Task: estimate the r2SCAN on r2SCAN+rVV10 geometries result for an F atom (bonded to As of the surface) of reacted ClF3 (split into Cl (on As), F (on As) and 2 × F (on Ga)) on clean GaAs(110) (coverage 0.74 × 10¹⁴ cm⁻²) (remark: other products may be lower).
Answer: Bader charge of F (ground state) -0.68 e, Bader charge of F (with the core hole, counting its charge) 0.01 e and adsorbate's gain of Bader electrons with the core hole (which overstates the charge transfer) 0.21

Task: estimate the r2SCAN on r2SCAN+rVV10 geometries result for a surface F atom (bonded to Al, and to Zn of the adsorbate; 0.1 Å below the adsorbate-free surface's top heavy atom) beside intact adsorbed ZnEt2 on AlN(0001), with three F for every four top Al atoms (coverage 1.00 per nm²) (remark: the slab has an unscreened polarization field; at best metastable, as a reacted form is lower; a bond of the surface opens).
Answer: Bader charge of F (ground state) -0.84 e and Bader charge of F (with the core hole, counting its charge) -0.04 e